| compound | system | method | remark | initial-state In 1s binding-energy shift (relative to its element's mean in the defect-free film) [eV] | initial-state In 1s binding-energy shift (relative to the same atom without the defect) [eV] |
|---|---|---|---|---|---|
| InGaZnO₄ in the amorphous state | In atom (bonded to 5 O; to 6 O without the defect; 2.90 Å from the defect) at interstitial H (charge +1; as a hydroxyl; nearest metals Zn at 2.4 Å, In at 2.7 Å, In at 2.9 Å, Zn at 2.9 Å and In at 2.9 Å) | r²SCAN | not checked against measurements; a learned potential made the glass; includes a lasting rearrangement of the glass; without the cell's charged background, about 0.2 eV higher per unit of positive charge; with the core hole its sign may differ | 0.38 | 0.24 |